Simulation summary

A surface Zn atom (bonded to 3 O, and to N of the adsorbate; 1.1 Å below the adsorbate-free surface's top heavy atom) beside the adsorbed product of the step O-H* + Ga(NMe2)3 → O-Ga(NMe2)2* + HNMe2 on hydroxylated wurtzite ZnO(0001) with a bridging OH density of 5.6 × 10¹⁴ cm⁻² (coverage 0.92 per nm²) was studied in PBEsol ΔSCF on r2SCAN+rVV10 geometries (remark: its lab check passed, but had no case like this; the slab has an unscreened polarization field; the slab's own field lowers the top's lines by roughly 0.2 eV against the substrate's; the product may have lower forms; less sure, as electrons probably drifted into a level that the hole pulls down), where its E_B(Zn 2p3/2) − E_B(substrate Zn 2p3/2) equals 0.19 eV.